[optB88-vdW] rhombohedral WSi4C5 (space group #160) (remark: doubtful: the cell's symmetry or starting geometry may have kept it from a lower structure): DOS within ~0.4 eV of EF = 0.256 states/eV per atom
[SOGGA] rhombohedral Sn3BiTe4 (space group #166): DOS within ~0.4 eV of EF = 0.489 states/eV per atom
[DFT-PBEsol] tetragonal CuO (cupric oxide) (space group #131), Sn-on-Cu substitution, 1/16 substitution: DOS within ~0.4 eV of EF = 0.575 states/eV per atom
[SG4] hexagonal Nb4InSiC2 (space group #187), neutral In monovacancy, cell size N_atoms = 32: DOS within ~0.4 eV of EF = 0.498 states/eV per atom
[MS1] orthorhombic MnNi3Te2Se2 (space group #35): DOS within ~0.4 eV of EF = 0.606 states/eV per atom
[HISS] cubic Ti2Ni (space group #227), Ga-on-Ni substitution, 1/8 substitution: DOS within ~0.4 eV of EF = 0.409 states/eV per atom
[DFT-r2SCAN] MgLa2Pt3Zn4 (space group P-4m2): DOS within ~0.4 eV of EF = 0.496 states/eV per atom
[vdW-DF3-opt1] orthorhombic IrCuB (space group #43), neutral Cu monovacancy, cell size N_atoms = 24: DOS within ~0.4 eV of EF = 0.246 states/eV per atom
[DFT-HSE06] Sc3Zn2Ga (space group P4/mmm): DOS within ~0.4 eV of EF = 0.500 states/eV per atom
[optB88-vdW] Nb3Rh (space group Pm-3n), Au substituting for Rh, 12.5% Au: DOS within ~0.4 eV of EF = 1.000 states/eV per atom
[r2SCAN+SOC] Sn2AsTe (space group P-3m1): DOS within ~0.4 eV of EF = 0.440 states/eV per atom
[SCAN] cubic MgYScAl (space group #216), Hf-on-Y substitution, 1/8 substitution: DOS within ~0.4 eV of EF = 0.608 states/eV per atom